Simulation summary

DFT-PBEsol gives Al7ZnBa2 (space group P-4m2, no. 115) a room-temperature resistivity of 26.7 uOhm cm. DFT (r2SCAN) predicts that TaWNb2C4 (space group Pmm2) has an average volume per atom of 11.3 Å3/atom. vdW-DF2 predicts that InScO3 (space group Pmn21, no. 31) has a harmonic mean of the directional hole effective masses of 2.556 m_e. DFT (r2SCAN) gives Ca4N2ClI (space group P-6m2) (at 8 GPa) (remark: without LO-TO splitting) a maximum zone-center phonon frequency (no LO-TO splitting) of 542 cm^-1. AM05 gives Ru2LaGeSi (space group I4mm, no. 107) a formation enthalpy of -0.78 eV atom⁻¹. DFT (r2SCAN) gives CoHfP (space group P-6m2, no. 187) a density of states within about 0.2 eV of the Fermi energy of 0.574 states/eV per atom, a ⟨vF⟩ of 3.713 10⁵ m/s, a GH of 82.31 GPa, an isotropic Young's modulus in the Voigt–Reuss–Hill (VRH) scheme of 217.3 GPa, a C11 of 353.6 GPa and a C12 of 206.3 GPa. DFT (r2SCAN) gives V2YLaO8 (space group I-4m2, no. 119) (pressurized to 6 GPa) an average volume per atom of 13.6 Å3/atom. r²SCAN+D3(BJ) gives AlSbSiS (space group P3m1, no. 156) a formation enthalpy of -0.41 eV atom⁻¹. MACE-MPA-0 (machine-learned potential) predicts that Rh4Cu3Ge2 (space group P-3m1, no. 164) (remark: without LO-TO splitting) has a maximum zone-center phonon frequency (no LO-TO splitting) of 220 cm^-1. RPA@r²SCAN gives InCsBr2 (space group R-3m, no. 166) a formation enthalpy of -1.46 eV atom⁻¹. N12 predicts that Hg2Cd3MgSe6 (space group P3m1, no. 156) has a bulk modulus of 47 GPa. hybrid DFT (HSE06) predicts that MoSnS3Se (space group C2/m) (on the lattice of ZrSnS3Se) has a calculated band gap Eg of 0.00 eV.